First-principles data

InF + F⁺ + 2e⁻ channel in the electron ionization of gas-phase InF₂ / CCSD(T)//ωB97X-D3(BJ) (remark: not checked against measurements) / reaction threshold energy from thermochemistry at 0 K: 19.83 eV
amorphous SiCN:H with a hydrogen content of 39 at.% (simulation cell Si₃₆N₂₂C₂₈H₅₄), reaction Si-CH3 + HF → Si-F + CH4 of one molecule with one Si-CH3 bond, at one 1.87 Å bond picked as typical, with the attacked Si bonded to 2 N and 2 C, and the leaving C to 3 H and 1 Si at angles of 107°, 111° and 115° to the bond, with the molecule beside it, before it reacts / r2SCAN+rVV10 (remark: the glass is a bond-switching model) / QTAIM charge of the attacked Si center: 2.90 e / AIM charge on the departing carbon atom: -0.64 e / Bader charge on the F atom of the molecule: -0.79 e / atoms-in-molecules (AIM) net charge of the transferred hydrogen: 0.68 e